{"formula": "noncrystalline SiO2 surface with 4.1 OH per 100 Å²", "case": "etch step (*O)2Si(OH)2 + H2O(g) → (*O)Si(OH)3 + *OH (H2O breaking the Si-O back bond, with a neighbouring group of the surface as the proton's relay; once the site has reacted with 1 H2O), initial d(Si-O) = 1.61, 1.63, 1.63, 1.63 Å at the reacting Si, 1.63 Å bond broken, cell area 1.45 nm²", "xc": "r2SCAN+rVV10", "remark": "one patch of a glass that a learned potential made; one site of one small amorphous model; the surface is metastable, as it has a lower form; charges from the smooth valence density", "total Bader charge of the gas-derived atoms at the transition state [e]": -0.07, "combined Bader charge of the atoms originally in the gas phase, with the products still adsorbed [e]": -0.11}